Calculated properties

EAM (force field) run on PtAg3 (space group Pm-3m), (311) facet, 6.0 Å slab finished: surface energy = 1.42 J/m2
HISS run on Ta2Co3Cu3 (space group Cm), (010) facet, 9.0 Å slab (remark: doubtful: it includes the strain energy of another functional's geometry) finished: surface energy = 2.73 J/m2
PBEsol+SOC run on ThS2 (space group Fm-3m), (311) facet, 11.9 Å slab finished: surface energy = 1.05 J/m2
r²SCAN run on IrCoGe2 (space group Fm-3m), (110) facet, 8.5 Å slab finished: surface energy = 0.77 J/m2
PBEsol run on BaAlGeF (space group P4/nmm), (101) facet, 11.6 Å slab finished: surface energy = 0.70 J/m2
SOGGA run on Hf4NiAl (space group P4/mcc), (101) facet, 8.1 Å slab (remark: doubtful: it includes the strain energy of another functional's geometry) finished: surface energy = 2.09 J/m2
HSE06 run on ordered MgSe0.5Te0.5 (space group R-3m), (11-20) facet, 6.0 Å slab finished: surface energy = 0.72 J/m2
MACE-MPA-0 (machine-learned potential) run on Ti6MoCo5 (space group Cmmm), (010) facet, 6.3 Å slab finished: surface energy = 2.08 J/m2
HISS run on MoRu6Al5 (space group Immm), (001) facet, 19.0 Å slab (remark: doubtful: it includes the strain energy of another functional's geometry) finished: surface energy = 2.60 J/m2
TM run on Sc3PTe (space group P21/m), (010) surface, 5.8 Å film (remark: doubtful: it includes the strain energy of another functional's geometry) finished: surface energy = 1.44 J/m2
WC run on CsNa2F3 (space group Immm), (010) facet, 6.9 Å slab (remark: doubtful: it includes the strain energy of another functional's geometry) finished: surface energy = 0.27 J/m2
PBEsol run on SrAg3Ga2 (space group C2/m), (110) surface, 8.2 Å film finished: surface energy = 0.97 J/m2
HSE06 run on Sc5PSe4 (space group I4/m), (100) facet, 4.3 Å slab (remark: doubtful: it includes the strain energy of another functional's geometry) finished: surface energy = 0.87 J/m2
HSE06 run on Hf6NiSe2 (space group P-62m), (10-10) surface, 6.3 Å film (remark: doubtful: it includes the strain energy of another functional's geometry) finished: surface energy = 1.37 J/m2
HSE06 run on CsRbY2Se4 (space group P-6m2), (11-20) surface, 10.4 Å film finished: surface energy = 0.51 J/m2
PET-MAD-S 1.6 (machine-learned potential) run on ordered CdS0.6Se0.4 (space group Immm), (100) facet, 3.9 Å slab finished: surface energy = 0.42 J/m2
PBEsol run on Sr2CuO2ClI (space group I4mm), (100) surface, 9.9 Å film finished: surface energy = 0.82 J/m2
HSE06 run on Nb3WMo6 (space group P2_1/m), (010) facet, 9.0 Å slab (remark: doubtful: it includes the strain energy of another functional's geometry) finished: surface energy = 3.08 J/m2
r²SCAN+SOC run on Ca3IrIn3Ge2 (space group P-62m), (10-10) facet, 12.6 Å slab (remark: doubtful: it includes the strain energy of another functional's geometry) finished: surface energy = 0.94 J/m2
HSE06 run on HfNi6Ge6 (space group P6/mmm), (10-11) facet, 7.6 Å slab (remark: doubtful: it includes the strain energy of another functional's geometry) finished: surface energy = 1.39 J/m2
r²SCAN run on InGa4AsSb4 (space group Cm), (010) facet, 8.6 Å slab finished: surface energy = 0.50 J/m2
PBEsol run on MgPtPdAl (space group F-43m), (110) facet, 4.4 Å slab finished: surface energy = 1.31 J/m2
PBEsol run on ScIrCoSn (space group F-43m), (110) facet, 4.4 Å slab finished: surface energy = 1.44 J/m2
r²SCAN run on In3GaN2As2 (space group Cm), (010) surface, 5.7 Å film finished: surface energy = 0.77 J/m2
HSE06 run on WRh3 (space group Pmmn), (001) facet, 9.5 Å slab (remark: doubtful: it includes the strain energy of another functional's geometry) finished: surface energy = 2.68 J/m2
HSE03 run on LaAuGaAl2 (space group Imm2), (100) facet, 8.6 Å slab (remark: doubtful: it includes the strain energy of another functional's geometry) finished: surface energy = 1.21 J/m2
HSE12s run on Y5PtAu4 (space group P4/mmm), (101) surface, 6.9 Å film (remark: doubtful: it includes the strain energy of another functional's geometry) finished: surface energy = 1.21 J/m2
PBEsol run on WO2 (space group Fm-3m), (110) facet, 5.2 Å slab finished: surface energy = 1.64 J/m2
MACE-MPA-0 (machine-learned potential) run on Bi2SO6 (space group C2/c), (001) facet, 11.7 Å slab finished: surface energy = 0.44 J/m2
HSE06 run on Ta3Al2 (space group P4/mbm), (100) facet, 10.4 Å slab (remark: doubtful: it includes the strain energy of another functional's geometry) finished: surface energy = 2.98 J/m2
BLYP run on Pd2In (space group C2/m), (110) facet, 7.4 Å slab (remark: doubtful: it includes the strain energy of another functional's geometry) finished: surface energy = 0.81 J/m2
PBEsol run on La6Ag2Zn (space group P-3m1), (10-10) surface, 14.1 Å film finished: surface energy = 0.86 J/m2